DFT results

Q: What does r2SCAN give for Ta2OsIr2NiZn2 [C222]?
A: The DOS within ~0.4 eV of E_F is 0.403 states/eV per atom.

Q: What does PBEsol give for CrSb2 [Pnn2]?
A: The DOS within ~0.4 eV of E_F is 0.424 states/eV per atom and the largest single-site spin moment (m_max) is 2.478 μB.
In experiments on CrSb2 (marcasite/loellingite type, Pnnm), the ordered moment is 1.94 μB (for Cr, 4 K, neutron diffraction).